Zr3PtS6Se2 (space group C2/m) by r2SCAN+rVV10 → Zr-site bond length averaged over the 6 nearest neighbours 2.604 Å
Zr2NbSnS8 (space group P2/m) by r2SCAN+D3(BJ) → Zr-site bond length averaged over the 6 nearest neighbours 2.563 Å